DFT results

- PdRh2Y4 [R-3m]: r²SCAN average partial charge on yttrium by Bader partitioning 1.53 e, average partial charge on rhodium by Bader partitioning -2.31 e, average partial charge on palladium by Bader partitioning -1.51 e
- Ni3Y4Ge8 [Pmm2]: r²SCAN average partial charge on yttrium by Bader partitioning 1.69 e, average partial charge on nickel by Bader partitioning -0.59 e, average partial charge on germanium by Bader partitioning -0.63 e
- Ga3RuSc3Si2 [P-62m]: r²SCAN average partial charge on scandium by Bader partitioning 1.54 e, average partial charge on ruthenium by Bader partitioning -1.36 e, average partial charge on gallium by Bader partitioning -0.10 e, average partial charge on silicon by Bader partitioning -1.48 e
- AcAs2O6Cl [C2/c]: r²SCAN average partial charge on actinium by Bader partitioning 2.41 e, average partial charge on arsenic by Bader partitioning 2.85 e, average partial charge on oxygen by Bader partitioning -1.23 e, average partial charge on chlorine by Bader partitioning -0.77 e
- CsSb4F13 [I-4]: r²SCAN average partial charge on cesium by Bader partitioning 0.96 e, average partial charge on antimony by Bader partitioning 2.24 e, average partial charge on fluorine by Bader partitioning -0.76 e
- TaCu2RbSe4 [Ama2]: r2SCAN+rVV10 average partial charge on rubidium by Bader partitioning 0.84 e, average partial charge on copper by Bader partitioning 0.34 e, average partial charge on tantalum by Bader partitioning 1.71 e, average partial charge on selenium by Bader partitioning -0.81 e
- Hg2BaF8 [I422]: r²SCAN average partial charge on barium by Bader partitioning 1.77 e, average partial charge on mercury by Bader partitioning 1.62 e, average partial charge on fluorine by Bader partitioning -0.63 e
- Cs2Np3O14Se2 [P-1]: r2SCAN+U average partial charge on cesium by Bader partitioning 0.92 e, average partial charge on neptunium by Bader partitioning 2.90 e, average partial charge on selenium by Bader partitioning 2.09 e, average partial charge on oxygen by Bader partitioning -1.05 e